{"compound": "SiCl2I2 on the mixed nickel/silicon-terminated NiSi (111) surface", "method": "RPBE//rev-vdW-DF2", "remark": "the same calculation in rev-vdW-DF2 missed its lab check", "adsorption energy (negative if bound) [eV]": 0.27, "formation energy (against HCl(g), SiH4(g), HI(g) and H2(g)) [eV]": -2.23}
{"compound": "pyridine adsorbed on α-cristobalite SiO2(101) with 4.9 single silanols per nm²", "system": "molecular adsorption, coverage 0.61 nm⁻²", "method": "r²SCAN+rVV10", "remark": "this method missed its lab check", "adsorption energy (negative if bound) [eV]": -0.88}
{"compound": "MeSO3H adsorbed on amorphous HfO2 with 6.7 OH per nm²", "system": "coverage 0.84 per nm², intact", "method": "RPBE-D3//r²SCAN+rVV10", "remark": "not checked against measurements; one small patch, and a learned potential made the glass; at best metastable, as a reacted form is lower in r2SCAN+rVV10", "adsorption energy (negative if bound) [eV]": -1.09}
{"compound": "HfCp(NMe2)3 adsorbed on bare Ru(0001)", "system": "molecular adsorption, coverage 0.99 nm⁻²", "method": "vdW-DF2", "remark": "the same calculation in r2SCAN+rVV10 missed its lab check", "adsorption energy (negative if bound) [eV]": -1.16}
{"compound": "Si2Cl6 over Ir(111) partly covered by a (2×2) O adlayer of one-quarter monolayer in fcc threefold hollows", "system": "molecular adsorption, coverage 0.98 nm⁻²", "method": "rev-vdW-DF2", "remark": "not checked against measurements; at best metastable, as a reacted form is lower in r2SCAN+rVV10", "adsorption energy (negative if bound) [eV]": -0.73}
{"compound": "Al(N(CH3)2)(C2H5)2 adsorbed on Al-terminated Al3Ti(110)", "method": "optB88-vdW//rev-vdW-DF2", "remark": "the same calculation in rev-vdW-DF2 missed its lab check; some starts fell apart, so it may be short-lived", "adsorption energy (negative if bound) [eV]": -1.90, "formation energy (against Al(s), CH4(g), NH3(g) and H2(g)) [eV]": 2.31}
{"compound": "SiCl3N(C(CH3)(NCH3))(CH3)* on CoSi2(111) (Si-terminated)", "method": "r²SCAN+rVV10//rev-vdW-DF2", "remark": "the same calculation in rev-vdW-DF2 missed its lab check; a lower, chelated state may have been missed", "adsorption energy (negative if bound) [eV]": -0.84, "formation energy (against CH4(g), NH3(g), SiH4(g), HCl(g) and H2(g)) [eV]": 1.09}
{"compound": "MoO2Cl2 adsorbed on the Mo (111) facet", "method": "rev-vdW-DF2", "remark": "this method missed its lab check; some starts fell apart, so it may be short-lived", "adsorption energy (negative if bound) [eV]": -6.17, "formation energy (against Mo(s), HCl(g), H2O(g) and H2(g)) [eV]": -6.67}
{"compound": "atomic F adsorbed on bare Si(111), with adatoms and rest atoms (2×2)", "system": "coverage 0.65 per nm²", "method": "RPBE-D3//r²SCAN+rVV10", "remark": "the same calculation in r2SCAN+rVV10 missed its lab check; the gap nearly closes, so it's sensitive to the cell and method", "adsorption energy (negative if bound) [eV]": -5.25, "adsorption energy (against half a free F2 molecule) [eV]": -4.27}
{"compound": "TaCp(CO)4 adsorbed on Al-terminated Al3Ta(110)", "method": "r²SCAN+rVV10//rev-vdW-DF2", "remark": "the same calculation in rev-vdW-DF2 missed its lab check", "adsorption energy (negative if bound) [eV]": -0.93, "formation energy (against Ta(s), CH4(g), H2O(g) and H2(g)) [eV]": 13.89}
{"compound": "octafluorocyclobutane adsorbed on 4H-SiC(0001), with one OH on each top Si atom", "system": "coverage 1.02 per nm², intact", "method": "HSE06-D3//r²SCAN+rVV10", "remark": "not checked against measurements; an idealized termination", "adsorption energy (negative if bound) [eV]": -0.26}
{"compound": "Al(CH3CH(CH2)CH3)2I surface species on the Al-terminated (110) facet of γ-phase TiAl", "method": "r²SCAN+rVV10//rev-vdW-DF2", "remark": "the same calculation in rev-vdW-DF2 missed its lab check; some starts fell apart, so it may be short-lived; the slab's lower magnetic state isn't used", "adsorption energy (negative if bound) [eV]": -1.68, "formation energy (against Al(s), CH4(g), HI(g) and H2(g)) [eV]": 3.03}
{"compound": "TiI4/C49-TiSi2(021) (Si-terminated, a < c < b)", "method": "optB88-vdW//rev-vdW-DF2", "remark": "the same calculation in rev-vdW-DF2 missed its lab check; the surface itself rearranges", "adsorption energy (negative if bound) [eV]": -1.94, "formation energy (against Ti(s), HI(g) and H2(g)) [eV]": -6.68}
{"compound": "Sb(OEt)3 adsorbed on hydroxylated α-Al2O3(0001), with 15.3 bridging OH per nm²", "system": "molecular adsorption, coverage 0.73 nm⁻²", "method": "ωB97M-V//r²SCAN+rVV10", "remark": "not checked against measurements", "adsorption energy (negative if bound) [eV]": -1.40}
{"compound": "SiH2(NEt2)2 adsorbed on TiN(111), with a full layer of O in the places of the next N", "system": "molecular adsorption, coverage 0.68 nm⁻²", "method": "rev-vdW-DF2", "remark": "not checked against measurements; an idealized termination; at best metastable, as a reacted form is lower in r2SCAN+rVV10; a bond of the surface opens", "adsorption energy (negative if bound) [eV]": -1.18}
{"compound": "SiF2 on the mixed cobalt/silicon-terminated CoSi (100) surface", "method": "r²SCAN+rVV10//rev-vdW-DF2", "remark": "the same calculation in rev-vdW-DF2 missed its lab check; the slab's lower magnetic state isn't used", "adsorption energy (negative if bound) [eV]": -2.54, "formation energy (against HF(g), SiH4(g) and H2(g)) [eV]": -3.40}
{"compound": "ZrCl4 adsorbed on bare β-Si3N4(0001)", "system": "coverage 0.67 per nm², intact", "method": "r²SCAN+rVV10", "remark": "not checked against measurements; the surface is metastable, as it has a lower form", "adsorption energy (negative if bound) [eV]": -5.88}
{"compound": "I-precovered Rh(111) (6.0 I per nm²) with adsorbed HI", "system": "1.01 nm² of surface per periodic cell", "method": "RPBE//rev-vdW-DF2", "remark": "the same calculation in rev-vdW-DF2 missed its lab check on clean surfaces", "adsorption energy (negative if bound) [eV]": 0.37}
{"compound": "Al(Me-amd)Cl2 adsorbed on Al-terminated RuAl(100)", "system": "Me-amd: N,N'-dimethylacetamidinate", "method": "RPBE//rev-vdW-DF2", "remark": "the same calculation in rev-vdW-DF2 missed its lab check", "adsorption energy (negative if bound) [eV]": -0.85, "formation energy (against Al(s), CH4(g), NH3(g), HCl(g) and H2(g)) [eV]": 1.16}
{"compound": "SiH4 on the AlN(0001) surface with 3/4 ML OH and 1/4 ML H2O on the top Al atoms", "system": "molecular adsorption, coverage 1.00 nm⁻²", "method": "rev-vdW-DF2//r²SCAN+rVV10", "remark": "not checked against measurements; the slab has an unscreened polarization field; the surface is metastable, as it has a lower form", "adsorption energy (negative if bound) [eV]": -0.19}
{"compound": "AlCl adsorbed on Co(0001)", "method": "RPBE//rev-vdW-DF2", "remark": "the same calculation in rev-vdW-DF2 missed its lab check", "adsorption energy (negative if bound) [eV]": -2.24, "formation energy (against Al(s), HCl(g) and H2(g)) [eV]": -1.90}
{"compound": "adsorbed CH4 on fluorinated bixbyite-phase Y2O3(111) with a bridging F density of 3.1 nm⁻²", "system": "molecular adsorption, coverage 0.52 nm⁻²", "method": "ωB97M-V//r²SCAN+rVV10", "remark": "not checked against measurements", "adsorption energy (negative if bound) [eV]": -0.32}
{"compound": "CF2 adsorbed on bare cubic TaN(100), distorted", "system": "coverage 0.65 per nm², intact", "method": "r²SCAN+rVV10", "remark": "this method missed its lab check; the thin slab distorts; the surface is metastable, as it has a lower form; at best metastable, as a reacted form is lower in r2SCAN+rVV10", "adsorption energy (negative if bound) [eV]": -2.53}
{"compound": "atomic Cl adsorbed on bare Pt(111)", "system": "coverage 0.94 per nm²", "method": "rev-vdW-DF2", "remark": "the same calculation in r2SCAN+rVV10 missed its lab check", "adsorption energy (negative if bound) [eV]": -2.87, "adsorption energy (against half a free Cl2 molecule) [eV]": -1.45}
{"compound": "SiCl3F adsorbed on Si-terminated NiSi2(111)", "method": "optB88-vdW//rev-vdW-DF2", "remark": "the same calculation in rev-vdW-DF2 missed its lab check", "adsorption energy (negative if bound) [eV]": -0.50, "formation energy (against HF(g), SiH4(g), HCl(g) and H2(g)) [eV]": -4.26}
{"compound": "AlMe3 adsorbed on bare zinc-blende ZnS(110)", "system": "molecular adsorption, coverage 0.82 nm⁻²", "method": "HSE06-D3//r²SCAN+rVV10", "remark": "the same calculation in r2SCAN+rVV10 missed its lab check; counts from the monomer, though the vapour can be largely dimers", "adsorption energy (negative if bound) [eV]": -1.30}
{"compound": "atomic H adsorbed on fluorinated rutile GeO2(110), with 5.6 terminal F and 5.6 bridging F per nm²", "system": "coverage of 0.93 nm⁻²", "method": "r²SCAN+rVV10", "remark": "not checked against measurements; a self-trapped state could be lower; the gap nearly closes, so it's sensitive to the cell and method; depends on the slab's thickness", "adsorption energy (negative if bound) [eV]": -1.92, "adsorption energy (against half a free H2 molecule) [eV]": 0.41}
{"compound": "atomic O adsorbed on bare Si0.5Ge0.5(100), with buckled dimers (p(2×2))", "system": "coverage of 0.82 nm⁻²", "method": "RPBE-D3//r²SCAN+rVV10", "remark": "the same calculation in r2SCAN+rVV10 missed its lab check; one random arrangement of the alloy; a bond of the surface opens", "adsorption energy (negative if bound) [eV]": -6.18, "adsorption energy (against half a free O2 molecule) [eV]": -3.29}
{"compound": "RuCp2 adsorbed on chlorinated rutile TiO2(110), with 2.6 terminal Cl and 2.6 bridging Cl per nm²", "system": "molecular adsorption, coverage 0.87 nm⁻²", "method": "RPBE-D3//r²SCAN+rVV10", "remark": "not checked against measurements; the gap nearly closes, so it's sensitive to the cell and method; depends on the slab's thickness", "adsorption energy (negative if bound) [eV]": -0.83}
{"compound": "HfCl4 adsorbed on hydroxylated monoclinic ZrO2(-111), with 2.3 terminal OH, 2.3 bridging OH and 2.3 H2O per nm²", "system": "coverage 0.75 per nm², intact", "method": "r²SCAN+rVV10", "remark": "not checked against measurements; a bond of the surface opens", "adsorption energy (negative if bound) [eV]": -2.91}
{"compound": "N(CH3)3 on the mixed aluminum/nickel-terminated NiAl (110) surface", "method": "rev-vdW-DF2", "remark": "this method missed its lab check", "adsorption energy (negative if bound) [eV]": -1.01, "formation energy (against CH4(g), NH3(g) and H2(g)) [eV]": 1.61}
{"compound": "Sn(NMe2)4 adsorbed on a free sheet of graphene", "system": "molecular adsorption, coverage 0.77 nm⁻²", "method": "rev-vdW-DF2//r²SCAN+rVV10", "remark": "not checked against measurements", "adsorption energy (negative if bound) [eV]": -0.66}